1. CsAuMnTe2 in Cmme, spins parallel: r²SCAN largest on-site spin moment 4.399 μB
2. PtNi3O6 in R3: rVV10 (remark: not the ground state) largest on-site spin moment 1.375 μB